{"formula": "monoclinic CuMgHBr2", "sg": "#10", "xc": "PBEsol0", "calculated minimum direct band gap [eV]": 4.098}
{"formula": "orthorhombic hafnium niobium nitride HfNb2N3", "sg": "#71", "xc": "r2SCAN+rVV10", "remark": "doubtful: it includes the strain energy of another functional's geometry", "heat of formation [eV per atom]": -1.5}
{"formula": "WSTe", "case": "isolated sheet", "xc": "PW91+SOC", "remark": "doubtful", "electron affinity χ [eV]": 3.2}
{"formula": "InAlPCl", "sg": "R3m", "xc": "PBE+D3(BJ)", "remark": "without LO-TO splitting", "top zone-centre optical mode [cm^-1]": 379}
{"formula": "fluorite-type SnO2", "sg": "Fm-3m", "xc": "SevenNet-0 (machine-learned potential)", "incompressibility [GPa]": 194, "expt.": "SnO2 (rutile, P42/mnm): bulk modulus = 203 GPa"}
{"formula": "monoclinic ordered Hf0.5Zr0.5O2", "sg": "#7", "xc": "DFT-PBEsol", "atomic volume [Å^3/atom]": 11}
{"formula": "monoclinic ordered Sc0.75In0.25N", "sg": "#12", "case": "biaxially strained by +0.75% in the (001) plane", "xc": "DFT-PBE", "first-shell N bond distance (max.) [Å]": 2.357, "relative change in the (001) interplanar spacing [%]": -0.487}
{"formula": "PdPtCo2O4", "sg": "C2/m", "xc": "RPBE", "remark": "doubtful: it includes the strain energy of another functional's geometry", "heat of formation [eV per atom]": -0.7}
{"formula": "hcp Al", "xc": "DFT-PBEsol", "incompressibility [GPa]": 79, "expt.": "Al (Fm-3m): bulk modulus = 70 GPa (approximate)"}
{"formula": "monoclinic ruthenium nickel silicide RuNiSi2", "sg": "#4", "case": "+2% [010] uniaxial strain, lateral dimensions fixed", "xc": "DFT (r2SCAN)", "calculated band gap [eV]": 0.0}
{"formula": "monoclinic Pt3NiGe2Si2", "sg": "#6", "xc": "DFT-PBE", "heat of formation [eV per atom]": -0.5}
{"formula": "Pb2SSe", "sg": "R-3m", "xc": "DFT-PBEsol", "shear modulus (VRH average) [GPa]": 31.40, "E_Hill [GPa]": 79.55, "C11 [GPa]": 96.83, "C12 [GPa]": 29.52, "C13 [GPa]": 44.34}